Calculations on an In atom (bonded to 5 O; 3.04 Å from the defect) at interstitial H (charge +1; as a hydroxyl; nearest metals In at 2.5 Å, Ga at 2.6 Å, Ga at 2.7 Å, Zn at 2.7 Å and In at 3.0 Å) in amorphous InGaZnO4 with r²SCAN (remark: not checked against measurements; a learned potential made the glass; without the cell's charged background, about 0.2 eV higher per unit of positive charge; with the core hole its sign may differ) yield an initial-state ΔBE(In 1s) vs. the In mean in the defect-free film of 0.18 eV and an initial-state contribution to the In 1s binding energy shift, referenced to the same atom with no defect present of 0.16 eV.